Computed values

With ωB97M-V/SMD//B3LYP-D4, we obtain for the second transition state in the aqueous cleavage of the Si-H bond of Si(AsH2)(SiH3)(OH)-H (a cluster model of silicon with arsenic) by OH⁻ (3 further explicit waters, etchant at 1 mol/L, associative path; at this point: Si-H breaks) a WBI of the Si–H bond to the leaving group of 0.07, an IAO partial charge of the central Si of 1.14 e and a q$_{IAO}$(leaving H) of -0.57 e.
Calculations on the second transition state in the aqueous cleavage of the Si-H bond of Si(SiH3)(OH)2-H (a cluster model of silicon) by F⁻ (3 further explicit waters, etchant at 1 mol/L, associative path; at this point: Si-H breaks) with ωB97M-V/SMD//B3LYP-D4 yield a WBI of the Si–H bond to the leaving group of 0.12, an IAO partial charge of the central Si of 1.54 e and a q$_{IAO}$(leaving H) of -0.48 e.
Calculations on the first transition state in the aqueous cleavage of the Si-H bond of SiH(SiH3)2-H (a cluster model of silicon) by OH⁻ (3 further explicit waters, etchant at 1 mol/L, associative path; at this point: Si-O forms) with ωB97M-V/SMD//B3LYP-D4 yield a WBI of the Si–H bond to the leaving group of 0.93, an IAO partial charge of the central Si of 0.31 e, a q$_{IAO}$(leaving H) of -0.14 e and a Wiberg bond index of the forming Si–O bond of 0.20.
With ωB97M-V/SMD//B3LYP-D4, we obtain for the first transition state in the aqueous cleavage of the Si-H bond of Si(AsH2)(SiH3)(OH)-H (a cluster model of silicon with arsenic) by OH⁻ (3 further explicit waters, etchant at 1 mol/L, associative path; at this point: Si-O forms) a WBI of the Si–H bond to the leaving group of 0.84, an IAO partial charge of the central Si of 0.82 e, a q$_{IAO}$(leaving H) of -0.22 e and a Wiberg bond index of the forming Si–O bond of 0.17.